DFT results

GaFe$_{4}$Sc (F$\bar{4}$3m) by r²SCAN → logarithmic volume derivative of the magnetic moment 1.21, bulk modulus under hydrostatic loading 103 GPa
U$_{3}$MnLi$_{4}$Se$_{8}$ (R$\bar{3}$m) by r²SCAN → electric field gradient V$_{zz}$ at Mn 0.21 ×10²¹ V/m², η of the EFG at Mn 0.00, modulus of the manganese nuclear quadrupole coupling e²Qq/h 1.64 MHz, maximum manganese nuclear quadrupole resonance (NQR) frequency 0.491 MHz
NaC$_{6}$O$_{2}$Br$_{4}$ (P2$_{1}$/c) by r2SCAN+rVV10 → hole density-of-states effective mass 8.2 mₑ, effective density of states for holes at room temperature 5.9e+20 per cm³, energy separation to the next valence band of the same spin 0.00 eV
TaLiO$_{3}$ (Pnma) by r²SCAN → calculated minimum vertical band gap in the presence of SOC 3.69 eV; vs lab value: TaLiO3 (R3c): smallest direct gap 4.9 eV (298 K)
Ni$_{2}$UAs$_{2}$ (P4/nmm) by r²SCAN → N_6d(E$_{F}$) of U in states/(eV·U atom) 0.25, N_5f(E$_{F}$) of U in states/(eV·U atom) 1.20, N_3d(E$_{F}$) of Ni in states/(eV·Ni atom) 0.37, N_4s(E$_{F}$) of As in states/(eV·As atom) 0.019, N_4p(E$_{F}$) of As in states/(eV·As atom) 0.16
AuPt$_{4}$Ca (F$\bar{4}$3m) by r²SCAN → ε″ (interband, 0.5 eV) 74, ε″ (interband, 0.75 eV) 57, ε″ (interband, 1 eV) 40, ε″ (interband, 1.25 eV) 35, ε″ (interband, 1.5 eV) 23, ε″ (interband, 2 eV) 15
CrW$_{4}$ (I4/m) by r²SCAN → optical dielectric constant (real part, 633 nm) 2.1, imaginary part of the dielectric constant at a wavelength of 633 nm 30
Rh$_{5}$RuNi$_{2}$ (I4/mmm) by r²SCAN → average volume per atom 13.2 Å³/atom
C$_{15}$H$_{11}$N$_{3}$O$_{4}$S (P2$_{1}$) by r2SCAN+rVV10 → hole effective mass m$_{h}$* at 21° from [100] 2.1 mₑ, hole mass m$_{h}$ at 8 degrees from [101] 3.1 mₑ, effective mass of holes in the b direction 19 mₑ
Pt$_{2}$V$_{3}$Ti$_{3}$ (Pmm2) by r²SCAN → unscreened plasma frequency 2.45 eV, RMS Fermi velocity 2.58 ×10⁵ m/s, ρλ 22.3 ×10⁻¹⁶ Ω m², plasma frequency along the direction where it is lowest 1.78 eV, ω$_{p}$,max 3.14 eV, electrical resistivity times electron mean free path (ρ·λ) for transport along the best axis 14.3 ×10⁻¹⁶ Ω m²
In$_{2}$Cu$_{9}$Ca (R$\bar{3}$m) by r²SCAN → ε″ (interband, 3 eV) 9.3, ε″ (interband, 5 eV) 5.2
Pt$_{3}$Mg$_{2}$Sb (R$\bar{3}$m) by r²SCAN → shear elastic modulus 56.0 GPa, modulus of elasticity 149 GPa, lateral contraction ratio ν 0.33, D$_{calc}$ 11.5 g/cm^3, bulk modulus under hydrostatic loading 144 GPa, universal anisotropy factor A$_{U}$ 0.94